Simulation summary

| Crystal | Symmetry | Theory | Remark | Formation energy [eV/atom] |
|---|---|---|---|---|
| orthorhombic IrNb | Pmma | TM | doubtful: it includes the strain energy of another functional's geometry | -0.5 |
| monoclinic GaIn<sub>5</sub>P<sub>6</sub> | C2 | HSE06 | - | -0.4 |
| SnPtTa4Te12 | P-1 | vdW-DF-C09 | doubtful: it includes the strain energy of another functional's geometry | -0.2 |
| tetragonal AgAlCd<sub>2</sub>S<sub>4</sub> | I-42m | PET-MAD-S 1.6 (machine-learned potential) | - | -0.9 |
| monoclinic LiSe<sub>2</sub>TlZn | C2/m | HSE06 | - | -0.9 |
| monoclinic Hg<sub>2</sub>Te<sub>7</sub>Zn<sub>5</sub> | Cm | MACE-MPA-0+D3(BJ) (machine-learned potential) | - | -0.3 |
| YAgCuIn | F-43m | HSE06 | doubtful: it includes the strain energy of another functional's geometry | -0.4 |
| LaYNiCu | F-43m | PBEsol | - | -0.2 |
| Cd4IBr7 | Pm | rVV10 | doubtful: it relaxed to a cell whose proportions differ from the given one's by over 8% | -1.1 |
| monoclinic ordered PbCdS<sub>1.5</sub>Te<sub>0.5</sub> | Cm | GAM | doubtful: it includes the strain energy of another functional's geometry | -0.3 |
| monoclinic Ag<sub>2</sub>CdGeS<sub>2</sub>Te<sub>2</sub> | C2 | r2SCAN+D3(BJ) | doubtful: it includes the strain energy of another functional's geometry | -0.3 |
| Ca2Mg3La | P4/mmm | r2SCAN | - | -0.1 |